Q: What does HISS give for a (0 1 0) slab of AuGaS$_{2}$ (Cc, monoclinic) (4.2 Å thick film)?
A: The computed E$_{g}$ (direct) is 3.020 eV.